{"compound": "Ru (0001), bare", "system": "reaction [C2H5O]* + MoO2Cl2 → Cl* + [C2H5O]MoO2Cl at a full inhibitor layer of ethanol (bound by EtOH → C2H5O* + ½ H2; 5.7 per nm²), 1.57 nm² slab cell, gas phase at 10 Pa", "method": "transition-state theory on optB88-vdW//r²SCAN+rVV10", "remark": "not checked against measurements; a higher saddle may lie on the way; a lower path may exist; from a constrained structure, not a true saddle; the adsorbed precursor is ionized, so this holds only at about one per cell; the top may be a constrained point on the way into the layer; with estimated vibrations", "Arrhenius activation energy referenced to the adsorbed state at 400 °C [eV]": 0.61, "log10 k_fwd (k_fwd in s⁻¹, adsorbed reactant) at 400 °C": 7.6}
{"compound": "bare Cu(111)", "system": "reaction [C5H7O2]* + HfCpCl3 → Cl* + [C5H7O2]Hf(C5H5)Cl2* (HfCpCl3 = trichloro(cyclopentadienyl)hafnium) at a full inhibitor layer of acetylacetone (enol) (bound by Hacac → C5H7O2* + ½ H2; 2.7 per nm²), 1.48 nm² cell, gas at 10 Pa", "method": "transition-state theory on rev-vdW-DF2//r²SCAN+rVV10", "remark": "not checked against measurements; from a constrained structure, not a true saddle; the top may be a constrained point on the way into the layer; with estimated vibrations", "Arrhenius activation energy referenced to the adsorbed state at 250 °C [eV]": 0.79, "log10 k_fwd (k_fwd in s⁻¹, adsorbed reactant) at 250 °C": 4.8, "decadic logarithm of the reaction probability per incident molecule at 250 °C": -8.5}
{"compound": "clean C54-TiSi2(001)", "system": "reaction [C4H9S]* + HfCl4 → Cl* + [C4H9S]HfCl3 at a full inhibitor layer of butanethiol (bound by BuSH → C4H9S* + H*; 5.1 per nm²), less one molecule per cell,, 1.57 nm² slab cell, gas phase at 10 Pa", "method": "transition-state theory on rev-vdW-DF2//r²SCAN+rVV10", "remark": "not checked against measurements; from a constrained structure, not a true saddle; the products lie above the transition state; the slab has a lower form; the top may be a constrained point on the way into the layer; with estimated vibrations", "Arrhenius activation energy referenced to the adsorbed state at 250 °C [eV]": 0.51, "log10 k_fwd (k_fwd in s⁻¹, adsorbed reactant) at 250 °C": 7.2, "decadic logarithm of the reaction probability per incident molecule at 250 °C": -10.0}
{"compound": "bare (100) face of TiN", "system": "reaction Ru(EtCp)2 → C14H17Ru* + H* (by C-H scission, on the surface's metal atoms; Ru(EtCp)2 = bis(ethylcyclopentadienyl)ruthenium) at a full inhibitor layer of hexamethyldisilazane (bound by SiMe3(NHSiMe3) → Si2C6H18N* + ½ H2; 1.7 per nm²), less one molecule per cell,, 1.78 nm² slab cell, gas phase at 10 Pa", "method": "transition-state theory on rev-vdW-DF2//r²SCAN+rVV10", "remark": "not checked against measurements; from a constrained structure, not a true saddle; with estimated vibrations", "Arrhenius activation energy referenced to the adsorbed state at 250 °C [eV]": 0.93, "log10 k_fwd (k_fwd in s⁻¹, adsorbed reactant) at 250 °C": 4.6, "decadic logarithm of the reaction probability per incident molecule at 250 °C": -3.9}
{"compound": "β-Si3N4(0001) with 6.0 Si-H and 6.0 NH per nm²", "system": "reaction Si-H* + HfCl4 → Si-Cl* + HfHCl3, 1.50 nm² cell, gas at 10 Pa", "method": "transition-state theory on r²SCAN+rVV10", "remark": "this method missed its lab check on sticking probabilities", "Arrhenius activation energy referenced to the adsorbed state at 250 °C [eV]": 1.60, "log10 of the prefactor of the reaction from the adsorbed state in s⁻¹ at 250 °C": 11.4, "log10 k_fwd (k_fwd in s⁻¹, adsorbed reactant) at 250 °C": -4.0, "log10 kr (reverse reaction, kr in s⁻¹) at 250 °C": 5.5, "decadic logarithm of the reaction probability per incident molecule at 250 °C": -15.0}
{"compound": "amorphous SiO2 with 4.1 OH per nm²", "system": "reaction [C2F3O2]* + Ru(EtCp)2 → EtCp* + [C2F3O2]Ru(EtCp) (Ru(EtCp)2 = bis(ethylcyclopentadienyl)ruthenium) at a full inhibitor layer of CF3COOH (bound by CF3COOH + OH* → C2O2F3* + H2O; 3.4 per nm²), 1.45 nm² cell, gas at 10 Pa", "method": "transition-state theory on optB88-vdW//r²SCAN+rVV10", "remark": "not checked against measurements; crowded by its periodic images; from a constrained structure, not a true saddle; one patch of a glass that a learned potential made; the slab has a lower form; with estimated vibrations", "Arrhenius activation energy referenced to the adsorbed state at 250 °C [eV]": 3.20, "log10 k_fwd (k_fwd in s⁻¹, adsorbed reactant) at 250 °C": -19.7}
{"compound": "W (110), bare", "system": "reaction MoO2Cl2 → MoO2Cl* + Cl* at a full inhibitor layer of acetic acid (bound by AcOH → C2H3O2* + ½ H2; 7.4 per nm²), 1.48 nm² slab cell, gas phase at 10 Pa", "method": "transition-state theory on optB88-vdW//r²SCAN+rVV10", "remark": "not checked against measurements; from a constrained structure, not a true saddle; the adsorbed precursor is ionized, so this holds only at about one per cell; the inhibitors move aside, over an unknown barrier; with estimated vibrations", "Arrhenius activation energy referenced to the adsorbed state at 400 °C [eV]": 1.78, "log10 k_fwd (k_fwd in s⁻¹, adsorbed reactant) at 400 °C": -1.7, "log10 of the forward rate per site in s⁻¹ at 400 °C, ignoring the reverse reaction": -8.5}
{"compound": "amorphous TiO2 with 4.1 OH per nm²", "system": "reaction O-H* + Hf(MeCp)2Me2 → O-Hf(MeCp)2Me* + CH4 (Hf(MeCp)2Me2 = dimethylbis(methylcyclopentadienyl)hafnium), 1.46 nm² cell, gas at 10 Pa", "method": "transition-state theory on ωB97M-V//r²SCAN+rVV10", "remark": "r2SCAN+rVV10 missed its lab check on sticking probabilities; one patch of a glass that a learned potential made", "Arrhenius activation energy referenced to the adsorbed state at 250 °C [eV]": 0.38, "log10 k_fwd (k_fwd in s⁻¹, adsorbed reactant) at 250 °C": 8.2, "log10 kr (reverse reaction, kr in s⁻¹) at 250 °C": -11.6, "decadic logarithm of the reaction probability per incident molecule at 250 °C": 0.0}
{"compound": "amorphous Al2O3 with 7.2 OH per nm²", "system": "reaction O-H* + InMe3 → O-InMe2* + CH4 (InMe3 = trimethylindium), 1.11 nm² cell, gas at 10 Pa", "method": "transition-state theory on ωB97M-V//r²SCAN+rVV10", "remark": "r2SCAN+rVV10 missed its lab check on sticking probabilities; includes a surface proton's move; one patch of a glass that a learned potential made; the slab has a lower form; with estimated vibrations", "Arrhenius activation energy referenced to the adsorbed state at 250 °C [eV]": 0.46, "log10 k_fwd (k_fwd in s⁻¹, adsorbed reactant) at 250 °C": 8.5}
{"compound": "amorphous Ta2O5 with 4.7 OH/nm²", "system": "reaction [C2H5O]* + HfCl4 → Cl* + [C2H5O]HfCl3 at a full inhibitor layer of ethanol (bound by EtOH + OH* → C2H5O* + H2O; 4.7 per nm²), 1.27 nm² slab cell, gas phase at 10 Pa", "method": "transition-state theory on optB88-vdW//r²SCAN+rVV10", "remark": "not checked against measurements; from a constrained structure, not a true saddle; one patch of a glass that a learned potential made; the products lie above the transition state; the slab has a lower form; the top may be a constrained point on the way into the layer; with estimated vibrations", "Arrhenius activation energy referenced to the adsorbed state at 250 °C [eV]": 0.24, "log10 k_fwd (k_fwd in s⁻¹, adsorbed reactant) at 250 °C": 9.8, "decadic logarithm of the reaction probability per incident molecule at 250 °C": -2.2}
{"compound": "amorphous WO3 slab with a surface OH density of 4.1 per nm², modeling the native oxide on tungsten", "system": "reaction C3H9Si* + H2 → C3H10Si + H* at a full inhibitor layer of (dimethylamino)trimethylsilane (bound by SiMe3(NMe2) + H* → SiC3H9* + C2H7N; 2.7 per nm²), 1.46 nm² slab cell, gas phase at 10 Pa", "method": "transition-state theory on optB88-vdW//r²SCAN+rVV10", "remark": "r2SCAN+rVV10 missed its lab check on layers' densities and losses; a higher saddle may lie on the way; one patch of a glass that a learned potential made", "Arrhenius activation energy referenced to the adsorbed state at 250 °C [eV]": 2.30, "log10 k_fwd (k_fwd in s⁻¹, adsorbed reactant) at 250 °C": -11.2, "log10 kr (reverse reaction, kr in s⁻¹) at 250 °C": 2.5, "decadic logarithm of the reaction probability per incident molecule at 250 °C": -23.9}
{"compound": "bare Mo(110)", "system": "reaction C3H9Si* + H2 → C3H10Si + H* at a full inhibitor layer of chlorotrimethylsilane (bound by SiMe3Cl → SiC3H9* + Cl*; 2.0 per nm²), 1.54 nm² cell, gas at 10 Pa", "method": "transition-state theory on rev-vdW-DF2//r²SCAN+rVV10", "remark": "r2SCAN+rVV10 missed its lab check on layers' densities and losses; a barrierless path may exist; the products lie above the transition state; the saddle covers only an earlier part of the step", "Arrhenius activation energy referenced to the adsorbed state at 250 °C [eV]": 0.20, "log10 k_fwd (k_fwd in s⁻¹, adsorbed reactant) at 250 °C": 9.4, "decadic logarithm of the reaction probability per incident molecule at 250 °C": -3.9}
{"compound": "Co (0001), bare", "system": "reaction WF6 → WF5* + F*, 0.84 nm² slab cell, gas phase at 10 Pa", "method": "transition-state theory on r²SCAN+rVV10", "remark": "this method missed its lab check on sticking probabilities; a higher saddle may lie on the way", "Arrhenius activation energy referenced to the adsorbed state at 250 °C [eV]": 0.09, "log10 of the prefactor of the reaction from the adsorbed state in s⁻¹ at 250 °C": 12.9, "log10 k_fwd (k_fwd in s⁻¹, adsorbed reactant) at 250 °C": 12.0, "log10 kr (reverse reaction, kr in s⁻¹) at 250 °C": 7.4, "log10 of the forward rate per site in s⁻¹ at 250 °C, ignoring the reverse reaction": 4.1}
{"compound": "Si(100)-(2×1), with one H on each dimer atom, carrying the product of MoO2Br2 → MoOBr2(H)* + O* (with what it took from the surface in brackets)", "system": "reaction MoHOBr2* + H2 → MoH2OBr* + HBr, 1.18 nm² cell, gas at 10 Pa", "method": "transition-state theory on optB88-vdW//r²SCAN+rVV10", "remark": "not checked against measurements", "Arrhenius activation energy referenced to the adsorbed state at 250 °C [eV]": 0.96, "log10 k_fwd (k_fwd in s⁻¹, adsorbed reactant) at 250 °C": 0.4, "log10 kr (reverse reaction, kr in s⁻¹) at 250 °C": 9.1, "log10 of the rate coefficient for desorption of the gaseous product in s⁻¹ at 250 °C": 12.6, "decadic logarithm of the reaction probability per incident molecule at 250 °C": -11.8}
{"compound": "amorphous HfO2 with 6.7 OH per nm²", "system": "reaction O-H* + Hf(OtBu)4 → O-Hf(OtBu)3* + tBuOH (Hf(OtBu)4 = tetrakis(tert-butoxo)hafnium) at a full inhibitor layer of (dimethylamino)trimethylsilane (bound by SiMe3(NMe2) + H* → SiC3H9* + C2H7N; 2.5 per nm²), less one molecule per cell,, 1.19 nm² cell, gas at 10 Pa", "method": "transition-state theory on r²SCAN+rVV10", "remark": "not checked against measurements; crowded by its periodic images; one patch of a glass that a learned potential made; with estimated vibrations", "Arrhenius activation energy referenced to the adsorbed state at 250 °C [eV]": 1.44, "log10 of the prefactor of the reaction from the adsorbed state in s⁻¹ at 250 °C": 10.0, "log10 k_fwd (k_fwd in s⁻¹, adsorbed reactant) at 250 °C": -3.9}
{"compound": "Cu2O(100) slab with 5.6 bridge-bonded OH per nm² (native Cu oxide model)", "system": "reaction O-H* + Hf(OtBu)4 → O-Hf(OtBu)3* + tBuOH (Hf(OtBu)4 = tetrakis(tert-butoxo)hafnium), 1.43 nm² slab cell, gas phase at 10 Pa", "method": "transition-state theory on rev-vdW-DF2//r²SCAN+rVV10", "remark": "this method missed its lab check on sticking probabilities; crowded by its periodic images; includes a rearrangement of the surface", "Arrhenius activation energy referenced to the adsorbed state at 250 °C [eV]": 0.19, "log10 k_fwd (k_fwd in s⁻¹, adsorbed reactant) at 250 °C": 11.4}
{"compound": "amorphous RuO2 film on Ru(0001) bearing 3.8 OH/nm² (model of the native oxide on Ru)", "system": "reaction Ru(tmm)(CO)3 → Ru(tmm)(CO)2* + CO (Ru(tmm)(CO)3 = tricarbonyl(trimethylenemethane)ruthenium) at a full inhibitor layer of acetic acid (bound by AcOH + OH* → C2H3O2* + H2O; 3.8 per nm²), 1.57 nm² slab cell, gas phase at 10 Pa", "method": "transition-state theory on r²SCAN+rVV10", "remark": "not checked against measurements; from a constrained structure, not a true saddle; one patch of a glass that a learned potential made; the true top may be higher; with estimated vibrations", "Arrhenius activation energy referenced to the adsorbed state at 250 °C [eV]": 1.54, "log10 of the prefactor of the reaction from the adsorbed state in s⁻¹ at 250 °C": 12.4, "log10 k_fwd (k_fwd in s⁻¹, adsorbed reactant) at 250 °C": -2.4, "decadic logarithm of the reaction probability per incident molecule at 250 °C": -12.7}